{"formula": "ScSbSTe2", "sg": "#160", "case": "freestanding sheet, layer count 2", "xc": "DFT-PBEsol", "remark": "doubtful: it includes the strain energy of another functional's geometry", "energy of cleavage [J m⁻²]": 0.50}